DFT results

1. trigonal KFeO6I in P312, trigonal, pressure: 5 GPa: PBEsol+U magnetic moment 0.44 μB per atom
2. rhombohedral CaInSeS in R3m, rhombohedral: SevenNet-0 (machine-learned potential) bulk elastic modulus 44 GPa
3. tetragonal Mn2Pd12BiSb in I4/mmm, tetragonal, ferromagnetically ordered: PBEsol calculated band-gap energy 0.00 eV
4. monoclinic SrMnCl4 in P2/m, monoclinic, ferromagnetic alignment: rev-vdW-DF2 lattice constant a 5.762 Å, b-axis lattice constant 3.970 Å, lattice constant c 7.001 Å, crystallographic density D_x 2.950 g/cc, mean nearest-neighbor separation 2.611 Å
5. monoclinic C8H18N2S4 in C2/m, monoclinic: rVV10 E_form -0.16 eV atom⁻¹
6. CrPt6Cu in Fm-3m, at 6 GPa: PET-OMat-S (machine-learned potential) atomic volume 14.3 Å^3/atom
7. rhombohedral InAsF6 in R-3, rhombohedral: r²SCAN atomic volume 14.9 Å^3/atom
8. PtNi6Ge in P-6m2, no spin: rMS-RPBEl (remark: doubtful: it includes the strain energy of another functional's geometry) ΔE relative to the ferromagnetic (FM) start 12.97 meV per Ni atom
9. monoclinic Au2CdGeS3Te in Cm, monoclinic: HSE06 average Au-site bond length (4 nearest neighbors) 2.715 Å
10. HfSnS2Te2 in P-3m1: rev-vdW-DF2 E_form -0.65 eV atom⁻¹
11. trigonal Mg3Cd3Se2Te4 in P3m1, trigonal: r²SCAN E_form -0.91 eV atom⁻¹
12. Cs2Cu2ZrTe4 in C222: MS1 hole eff. mass (directional harmonic avg.) 0.935 m0
13. rhombohedral Zr3TiS8 in R-3m, rhombohedral, pressure: 3 GPa: HSE06+D3 (V − V_0)/V_0 -8.575 %
14. monoclinic TiSn3S4Te4 in C2, monoclinic, -0.75% (100) biaxial strain: OFR2 average DOS within approximately ±0.4 eV of the Fermi level 0.389 states/eV per atom
15. GeBi2Se2Te2 in R-3m: HSE12s average DOS within approximately ±0.2 eV of the Fermi level 0.400 states/eV per atom
16. monoclinic Al4S4SeTe in C2/m, monoclinic: PBEsol hole eff. mass (directional harmonic avg.) 0.936 m0, median energy of optical transitions 3.721 eV
17. V4Cd5O12 in C2/c: PBEsol magnetic moment 0.28 μB per atom
18. monoclinic SnSSe in C2/m, monoclinic: optB88-vdW (remark: doubtful: it includes the strain energy of another functional's geometry) E_form -0.47 eV atom⁻¹
19. trigonal La3LuSc2O9 in P3m1, trigonal, -1% (0001) biaxial strain: MS0 average electron effective mass 1.72 m0
20. orthorhombic antimony telluride in Fmm2, orthorhombic: HSE06+D3(BJ) calculated band-gap energy 0.35 eV [observed: Sb2Te3 (R-3m): band gap 0.3 eV (300 K)]
21. cubic Sr2HfMoO6 in Fm-3m, cubic, in the Ba2HfMoO6 lattice: MN12-SX magnetic moment 0.20 μB per atom
22. orthorhombic YScTi2V2Ir4 in C222, orthorhombic: HSE06 calculated band-gap energy 0.00 eV
23. spinel MgV2O4 in Fd-3m: PBEsol+DMFT (remark: not the ground state) calculated band-gap energy 0.33 eV
24. monoclinic Ca3Ga4Pb2 in C2/m, monoclinic: PBEsol atomic volume 24.2 Å^3/atom